Computed values

1. Cu3Ag7 in Amm2: r²SCAN average volume per atom 15.6 Å3/atom
2. Sn3Pb2CdTe5S in P1: PET-MAD-S 1.6 (machine-learned potential) average volume per atom 32.1 Å3/atom
3. Bi4SSeTe4 in Cm: LDA average volume per atom 30.4 Å3/atom
4. PdNi2Au3Sn6 in P-3m1: GGA-PBEsol average volume per atom 19.8 Å3/atom